First-principles data

According to harmonic transition-state theory on r2SCAN+rVV10//rev-vdW-DF2, the reaction CH₃OH* + O* → CH₃O* + OH* on the Ru(10-15) surface (remark: the same calculation in rev-vdW-DF2 missed its lab check on barriers; the barrier may be too low, as DFT didn't follow the whole path) has a log10 of the forward rate coefficient in s⁻¹ per surface site at 200 °C, for unit coverages of the reactants of 8.2, a log10 of the forward rate coefficient in s⁻¹ per surface site at 300 °C, for unit coverages of the reactants of 8.9, a log10 of the forward rate coefficient in s⁻¹ per surface site at 400 °C, for unit coverages of the reactants of 9.3 and a 300 °C reverse rate constant per site at unit coverages, log10(k/s⁻¹) of 4.7.